{"formula": "Al at the Σ3 (112)[1-10] symmetric tilt grain boundary (coherent twin) in bcc W", "case": "1.36 solute atoms per nm²", "xc": "DFT-PBEsol", "remark": "the same calculation in r2SCAN missed its lab check", "ΔE_seg of the lowest-energy segregation site vs. the most stable bulk W site (negative = favourable) [eV]": -0.12}